Compound	Symmetry	Case	Theory	Remark	Result
RhAgCu	P3m1	-	DFT (PBEsol)	doubtful	mean Fermi velocity 3.538 10⁵ m/s
Co2CuAl	P4/mmm	-	DFT (PBE)	doubtful	mean Fermi velocity 1.943 10⁵ m/s
AgCuIn	P3m1	-	r2SCAN meta-GGA	doubtful	mean Fermi velocity 11.27 10⁵ m/s
ScNbH2	Pmmm	+2.4% uniaxial strain along [100], other dimensions held	RPBE	doubtful	mean Fermi velocity 3.048 10⁵ m/s
L11 NiCu	R$\bar{3}$m	uniaxial strain ε = -1.6% along [1$\bar{1}$00]	rev-vdW-DF2	-	mean Fermi velocity 3.760 10⁵ m/s
SiGe	P6$_{3}$/mmc	-	DFT (PBE)	-	mean Fermi velocity 11.50 10⁵ m/s; shear modulus (Hill average) 25.52 GPa; Young's modulus (Hill average) 68.39 GPa; energy relative to the Pmma structure 332.3 meV/atom
TiRuNiAl	P4mm	-	RPBE	doubtful	mean Fermi velocity 3.565 10⁵ m/s
ZnSiAs2	P4/mmm	-	DFT-LDA	doubtful	mean Fermi velocity 9.625 10⁵ m/s
LaFeZn$_{2}$	P4/mmm	-	DFT (PBEsol)	not the ground state	mean Fermi velocity 2.358 10⁵ m/s; spin polarisation near the Fermi level -49.47 %; largest spin moment on one atom 2.340 μB
NbN	Fm$\bar{3}$m	constrained to the ZrN lattice	AM05	doubtful	mean Fermi velocity 7.294 10⁵ m/s
L12 Ni$_{3}$Fe	-	ε$_{biax}$ = +3% in the (001) plane, all other strains zero	LAK	doubtful	mean Fermi velocity 3.862 10⁵ m/s
ZrN	P6$_{3}$/mmc	ε$_{biax}$ = -1.5% in the (11$\bar{2}$0) plane, all other strains zero	DFT-LDA	doubtful	mean Fermi velocity 5.005 10⁵ m/s
B2 TiPt	Pm-3m	-	PW91	doubtful	mean Fermi velocity 3.806 10⁵ m/s
Mn2PBr	R3m	-	rev-vdW-DF2	-	mean Fermi velocity 2.033 10⁵ m/s; largest spin moment on one atom 3.465 μB
InBSb$_{2}$	Cm	-	AM05	doubtful	mean Fermi velocity 6.996 10⁵ m/s
Mg$_{3}$Bi	Pm$\bar{3}$m	constrained to the Mg$_{3}$Sb lattice	DFT-LDA	doubtful	mean Fermi velocity 10.22 10⁵ m/s
Ti2Cd	I4/mmm	-	r2SCAN meta-GGA	doubtful	mean Fermi velocity 2.515 10⁵ m/s
SnCdS$_{2}$	P4mm	pressure: 1 GPa	rev-vdW-DF2	-	mean Fermi velocity 3.838 10⁵ m/s
Ti2SiGe	P2/m	-3.6% uniaxial strain along [100], other dimensions held	DFT (PBEsol)	doubtful	mean Fermi velocity 3.653 10⁵ m/s
BePbSTe	R3m	-	DFT-LDA	-	mean Fermi velocity 11.04 10⁵ m/s
MgPd$_{3}$	Pm$\bar{3}$m	constrained to the MgAg$_{3}$ lattice	PBE+SOC	doubtful	mean Fermi velocity 2.820 10⁵ m/s
LiAgGa$_{2}$	Fm$\bar{3}$m	-	DFT (PBEsol)	doubtful	mean Fermi velocity 11.58 10⁵ m/s
CoRuAl	F$\bar{4}$3m	-	LAK	-	mean Fermi velocity 4.708 10⁵ m/s; largest spin moment on one atom 2.178 μB
CoCuAl$_{2}$	P4/mmm	pressure: 8 GPa	DFT (PBE)	doubtful	mean Fermi velocity 5.606 10⁵ m/s
AuLi	Pm$\bar{3}$m	constrained to the PdLi lattice	DFT (PBEsol)	doubtful	mean Fermi velocity 8.925 10⁵ m/s
NiMo$_{2}$	I4/mmm	constrained to the TiMo$_{2}$ lattice	DFT (PBEsol)	doubtful	mean Fermi velocity 1.924 10⁵ m/s
L21 MnCo$_{2}$Sb	-	-	DFT (PBE)	-	mean Fermi velocity 5.149 10⁵ m/s; largest spin moment on one atom 3.366 μB
HfCrN$_{2}$	P$\bar{6}$m2	-	DFT-LDA	-	mean Fermi velocity 1.682 10⁵ m/s
ZrMoN$_{2}$	P$\bar{6}$m2	+2% equibiaxial strain in (10$\bar{1}$0)	DFT (PBEsol)	doubtful	mean Fermi velocity 2.527 10⁵ m/s
AgCuAl$_{2}$	P4mm	-	rev-vdW-DF2	doubtful	mean Fermi velocity 8.948 10⁵ m/s
L12 ScIn$_{3}$	-	under uniaxial strain of -3.6% in the [111] direction, other dimensions fixed	DFT (PBEsol)	doubtful	mean Fermi velocity 5.705 10⁵ m/s; energy relative to the unstrained cell 10.88 meV/atom
EuSnN$_{2}$	P3m1	+1.6% equibiaxial strain in (0001)	DFT (PBE)	-	mean Fermi velocity 0.885 10⁵ m/s; largest spin moment on one atom 6.318 μB; energy relative to the unstrained cell 2.704 meV/atom; mean in-plane stress, positive in tension 1.587 GPa